Calculated properties

With the RPA on formation and cohesion (on r2SCAN's orbitals), we obtain for ordered Ga0.75Al0.25N (space group No. 31) a RPA-calculated E_form of -0.88 eV per atom and a RPA cohesive energy of 4.69 eV per atom.